| formula | symmetry | method | Fermi-level density of states [per eV per atom] |
|---|---|---|---|
| TiNiSi-type RuScSi | - | r²SCAN | 0.81 |
| AlYSi | Cmcm | r²SCAN | 0.28 |
| Ga6Zn6Mg | Immm | r²SCAN | 0.28 |
| InMn4CuSe8 | F-43m | r²SCAN | 0.38 |
| InAu14Ge | Amm2 | r²SCAN | 0.25 |
| PtRu3Y2 | R-3m | r²SCAN | 0.52 |
| MgCo2B6 | Immm | r²SCAN | 0.19 |
| Au2CaSb | Pmmm | r²SCAN | 0.21 |
| FeZr2P | Amm2 | r²SCAN | 0.60 |
| Ga2Co3Mn | Cmmm | r²SCAN | 0.44 |
| Sc2MnZnC | P4/mmm | r²SCAN | 0.51 |
| In5Mg2 | I4/mmm | r²SCAN | 0.29 |
| Ni2Sc2Ca | P4/mbm | r²SCAN | 0.75 |
| PtPdZr2 | Pmn21 | r²SCAN | 0.66 |
| InNb4B2S | P-6m2 | r²SCAN | 0.31 |
| Ni2NpGe2 | I4/mmm | r²SCAN | 0.73 |